Simulation summary

RbKCaSnO$_{4}$ (P2/m) by Hartree-Fock (remark: doubtful: it includes the strain energy of another functional's geometry) => energy of mixing from K2CaSnO4 and Rb2CaSnO4 in the P2/m structure -13.19 meV/atom